Simulation summary

germanium disulfide-II; r²SCAN+D4; net spin moment 0.00 μB/atom